monoclinic hafnium dioxide, H_{i}-N_{i} associate, total spin moment of 0 μB in the +2 charge state and 1 μB in the +1 charge state, with a metastable structure in the +2 charge state / r2SCAN meta-GGA (remark: a lower electronic state was found; one charge is never the lowest (negative U); one vibration describes it poorly; from an extrapolated curve; such barriers missed their lab check, and real ones can be far lower) / electron capture barrier E_b (classical, CCD, initial charge state q = +2): 0.04 eV